Simulation summary

DD-RSH-CAM predicts that Ni(Li) in rhombohedral Li₇TaO₆ (R3, rhombohedral) (9b site (0.02, 0.73, 0.56)) (remark: further charges may be stable) has a transition level above valence band (0/-1) of 7.72 eV and a transition level below conduction band (0/-1) of 0.46 eV.